Compound & Symmetry & System & Theory & Remark & Result \\
\hline
Cu2O(100) with 5.6 bridging OH per nm² (a model of copper's native oxide) & - & MoCl5 adsorbed on a full inhibitor layer of (dimethylamino)trimethylsilane (bound by SiMe3(NMe2) + H* → SiC3H9* + C2H7N; 2.8 per nm²), 1.43 nm² cell & r2SCAN+rVV10 & not checked against measurements; its electronic state is in doubt; the adsorbed precursor is ionized, so this holds only at about one per cell & energy of molecular adsorption, with negative values meaning bound -1.01 eV \\
bare TiN(100) & - & ordered monolayer of the phosphonic acid C4H11O3P (R-PO(OH)2 → RPO3* + H2, R = butyl), 3.2 molecules per nm², 2 per cell & BEEF-vdW on rev-vdW-DF2 geometries & not checked against measurements & per-molecule reaction energy ΔE_r (from the uncoated surface and gaseous reactant, ΔE_r < 0 favorable) -3.02 eV; φ (uncoated substrate) 3.15 eV \\
Rh & Fm-3m & free-standing 0.66 nm thick (111) film, 3 atomic layers, with 8 F atoms/nm² adsorbed in an ordered layer on the top face & PBEsol on rescaled r2SCAN geometries & not checked against measurements & adsorption energy per F atom relative to ½ F2 (negative = bound, no ZPE) -2.51 eV \\
an isolated pair of neutral Ti and Fe atoms & - & lowest electronic state found, relative to the separate atoms & scalar-relativistic PBE0 & not checked against measurements & energy relative to the separated atoms at R = 0.5 Å 1045.2 eV; energy relative to the separated atoms at R = 0.6 Å 528.5 eV; energy relative to the separated atoms at R = 0.7 Å 276.8 eV; energy relative to the separated atoms at R = 0.8 Å 151.8 eV; energy relative to the separated atoms at R = 0.9 Å 85.79 eV; energy relative to the separated atoms at R = 1 Å 48.24 eV \\
bilayer PtS2 (antiparallel, midway between AbC AcB and AbC BaC) & - & anion sites in capitals, lowest plane first, at a biaxial strain of +4% & r2SCAN+rVV10 & not checked against measurements & relative energy ΔE (reference: AbC AcB stacking) 27.42 meV per unit cell; perpendicular distance between facing atomic planes of neighbouring layers 2.941 Å \\
Cr on Mo's site beside O on S's site in free-standing monolayer 2H-MoS2 & - & - & HSE06 & may be a broken-symmetry spin state; such sites, shapes and spins missed their lab check & overall spin moment when the charge is +1 1 μ_B; overall spin moment when the charge is 0 0.0 μ_B; overall spin moment when the charge is -1 1 μ_B \\
gas-phase reaction SnMe3(tBu) → SnMe3 + tBu & - & - & r2SCAN-D4//PBE0-D3(BJ) & - & bond dissociation energy at 298 K (as an enthalpy) 217.3 kJ/mol \\
m-phase Hf0.5Zr0.5O2 (P21/c) with a titanium content of 6.25% of all cations & - & Hf15Zr15Ti2O64 SQS supercell, one configuration, matched to the polar phase's (001) plane at +3% biaxial strain, own lowest-energy orientation & HSE06 on r2SCAN+rVV10 geometries & not checked against measurements & highest occupied state relative to that of the polar Pca2_1 film (anion alignment) 0.06 eV; ΔE_CBM vs polar Pca21 film (anion alignment) -0.05 eV \\